Calculated properties

crystal & space group & case & method & substitution energy [eV] \\
\hline
indium sulfide In$_{3}$S$_{4}$ & I4$_{1}$/amd, No. 141 & Ga-for-In substitution (Ga$_\text{In}$) (6-fold site), substituted fraction x = 1/12 & r2SCAN & 0.25 \\